Calculated properties

| formula | space group | theory | result |
|---|---|---|---|
| Pd5Au4In | P4/mmm, #123 | r2SCAN meta-GGA | N(E_F) 0.29 per eV per atom |
| Zr2Zn2Sn | Cmmm, #65 | r2SCAN meta-GGA | total DOS at the Fermi energy calculated with SOC 0.48 per eV per atom |
| K2SrZn2H8 | R-3m, #166 | r2SCAN meta-GGA | ΔE_hull 10 meV/atom; energy of cohesion 2.29 eV atom⁻¹; density 2.79 g/cc |
| Dy-123 (Ba2DyCu3O7) | - | r2SCAN meta-GGA | compression modulus 127 GPa |
| Cs3CdBr5 | I4/mcm, #140 | r2SCAN+rVV10 | ΔE(VB1–VB2) 0.00 eV |
| C10H14N2O4Se | P2_1, #4 | r2SCAN+rVV10 | electron effective mass m* 4.30 m_0 |
| Ca4Ni2RhC5 | C2/m, #12 | r2SCAN meta-GGA | N(E_F) 0.21 per eV per atom |
| CaBiOsO6 | P-31c, #163 | r2SCAN meta-GGA | Ca 3d partial density of states at the Fermi level per eV per Ca atom 0.054; Bi 6s partial density of states at the Fermi level per eV per Bi atom 0.008; Bi 6p partial density of states at the Fermi level per eV per Bi atom 0.10; Os 5d partial density of states at the Fermi level per eV per Os atom 1.59; O 2p partial density of states at the Fermi level per eV per O atom 0.25 |
| ScNbSi | I4/mmm, #139 | r2SCAN meta-GGA | d_NN(Nb–Nb) 2.73 Å; distance between the nearest niobium and silicon atoms 2.75 Å; distance between the nearest scandium and silicon atoms 2.81 Å |
| LaIr3B2 | P6/mmm | r2SCAN meta-GGA | compression modulus 247 GPa |
| ordered Ba0.5Sr0.5As3 | Cm, #8 | r2SCAN+rVV10 | plasma frequency 0.96 eV; rms electron group velocity at E_F 3.77 ×10⁵ m/s; bulk resistivity × electron mean free path 211 ×10⁻¹⁶ Ω m²; plasma frequency along the direction where it is lowest 0.50 eV; ω_p,max 1.34 eV; ρλ product along the best axis 114 ×10⁻¹⁶ Ω m² |
| Mg2Ir4In2B | I4/mmm, #139 | r2SCAN meta-GGA | E_form -0.38 eV atom⁻¹ |
| CaFe2CmO6 | P-1, #2 | r2SCAN+U | E_form -2.47 eV atom⁻¹ |
| VMo2 | Cmcm, #63 | r2SCAN meta-GGA | atomic volume 14.8 Å³/atom |
| Li3Ag(NO3)4 | R32, #155 | r2SCAN shifted to the HSE06 gap | threshold energy for direct absorption of 1 per micrometer 4.31 eV; calculated E_onset − E_g 0.21 eV; threshold energy for direct absorption of 10 per micrometer 4.86 eV; α_dir(589 nm) 0.00 per μm; photovoltaic efficiency limit of a 0.5 μm film from direct optical transitions 0.0 % |
| Pd2SnP | Pnma, #62 | r2SCAN meta-GGA | hyperbolic window width 0.00 eV; interband ε_2 averaged over 800–2500 nm 39 |
| IrPd2Al8 | C2/m, #12 | r2SCAN meta-GGA | ⟨q_Bader⟩(Ir) -5.17 e; ⟨q_Bader⟩(Pd) -2.82 e; ⟨q_Bader⟩(Al) 1.35 e |
| VPt12Zn3 | P4/mmm | r2SCAN meta-GGA | average QTAIM atomic volume of V 8.9 Å^3; average QTAIM atomic volume of Pt 16.5 Å^3; average QTAIM atomic volume of Zn 9.8 Å^3 |
| SrFe(TeO3)2 | C2/c, #15 | HSE06 hybrid DFT | max. abs. magnetic moment per Fe atom (within atomic spheres) 3.38 Bohr magnetons |
| La3SbO7 | Cmcm, #63 | GW (G0W0 from r2SCAN) | calculated E_g^dir 5.50 eV; quasiparticle residue at the top of the valence band 0.77; Z factor at the conduction band edge 0.82; bandgap calculated with spin–orbit coupling (SOC) 5.13 eV; calculated E_g^dir (with SOC) 5.49 eV |
| V2RhPtH | P4/mmm | r2SCAN meta-GGA | ⟨q_Bader⟩(V) 1.14 e; ⟨q_Bader⟩(Rh) -0.51 e; ⟨q_Bader⟩(Pt) -1.34 e; ⟨q_Bader⟩(H) -0.44 e |
| FrSb(PO4)2 | P-3 | r2SCAN meta-GGA | electron effective mass m* 1.10 m_0 |
| Ba2ScPd3Sb4 | P-4m2, #115 | r2SCAN+rVV10 | R(450 nm) 41 %; R(550 nm) 39 %; R(633 nm) 36 %; R(650 nm) 36 % |
| HfIrAl | P-62m | r2SCAN meta-GGA | interband contribution to ε_2 at 0.5 eV 83; interband contribution to ε_2 at 0.75 eV 41; interband contribution to ε_2 at 1 eV 19; interband contribution to ε_2 at 1.25 eV 13; interband contribution to ε_2 at 1.5 eV 9.8; interband contribution to ε_2 at 2 eV 18 |